Be6CdHgS8 (space group F-43m) was studied in PBEsol+D3(BJ) (remark: doubtful: it includes the strain energy of another functional's geometry), where its energy relative to the composition-weighted average of Be3HgS4 and Be3CdS4 in their P-43m forms equals 0.093 meV atom⁻¹.